DFT results

r2SCAN+rVV10//rev-vdW-DF2 gives the reaction WH2Cp2* + O* → WH2(cyclo[CCHCHCHCH])(Cp)* + OH* on W(110) (remark: this method puts whole depositions too far uphill) a ΔE_rxn (species adsorbed separately) of 0.50 eV.
LDA on r2SCAN+rVV10 geometries predicts that an unsupported (001) nanosheet of 6 cation layers taken from the θ polymorph of Al₂O₃ (C2/m) (indexed on a 11.8 × 2.9 × 5.6 Å cell, 2×1 cell, with 1 × (3 O replaced by 2 N) on each face per 34 Å² cell) (remark: not checked against measurements) has a surface formation energy (mean of both faces, relative to the crystal and free NH3 and H2O at 0 K) of 4.67 J m-2, an energy relative to the bulk α (corundum, R-3c) phase and free NH3 and H2O at 0 K of 957.5 meV per cation, an energy of the crystal that it was cut from relative to the bulk α (corundum, R-3c) phase of 127.8 meV per cation, a ΔE_rxn for the bare film reacting with NH₃ to release H₂O, per 3 O exchanged for 2 N (negative = exothermic) of 4.324 eV and an abs(E_vac(top face) − E_vac(bottom face)) of 0.00 eV.
r2SCAN+rVV10 predicts that N,N'-di-tert-butylacetamidine adsorbed on α-cristobalite SiO2(101) with 4.9 single silanols per nm² (non-dissociative adsorption, θ = 0.61 nm⁻²) has a Bader charge on the adsorbate (net, positive for electron loss) of 0.17 e and an adsorption-induced vacuum level shift of -1.03 eV.
B2GP-PLYP-D3(BJ)//ωB97X-D3(BJ) gives VF₄⁺ formation from gas-phase VF₅ (e⁻ + VF₅ → VF₄⁺ + F + 2e⁻) (remark: not checked against measurements) a 0 K thermochemical threshold energy of 13.04 eV.
r2SCAN+rVV10 on rescaled PBEsol geometries gives the open ledge along [11-2] on the (111) surface terminated by the N layer of TiN (titanium nitride) (No. 225) (unreconstructed, one layer high, from the vicinal (153) surface with terraces 4.5 Å wide, second lowest-energy edge termination in PBEsol at midway chemical potentials, whose least coordinated atom is N with 2 neighbours, stoichiometric) (remark: this method missed its lab check; a single point with large forces left, so relaxing it would change the energy; may include a rearrangement that the flat terrace's cell can't make; the unreconstructed terrace may be unstable against steps) a step energy per repeat unit along the edge of 1060 meV and a step line energy of 204.5 meV/Å.
LAK + Boltzmann transport with a constant relaxation time predicts that PdP₃ (palladium triphosphide) (No. 204) (crystal structure from r2SCAN) (remark: the same calculation in r2SCAN missed its lab check on Hall coefficients for a constant mean free path) has a normal Hall coefficient at 295 K (low field, negative for n-type conduction) of 5.45 ×10⁻¹⁰ m³/C.
transition-state theory on optB88-vdW//r2SCAN+rVV10 predicts that H2 adsorbed on amorphous MoO3 with 4.1 OH per nm² (a model of molybdenum's native oxide), carrying the product of O-H* + MoO2Cl2 → O-MoO2Cl* + HCl (A = 1.46 nm², P = 10 Pa) (remark: not checked against measurements; one patch of a glass that a learned potential made; the precursor's own reaction is doubtful) has a log₁₀ of the equilibrium fractional surface coverage of the undissociated molecule at 250 °C, reactions excluded of -6.6.
ωB97M-V without VV10//ωB97X-D3(BJ) predicts that gaseous BH2(NEt2) (name: (diethylamino)borane) (remark: not checked against measurements) has a mean electronic polarisability at zero frequency of 11.3 Å3.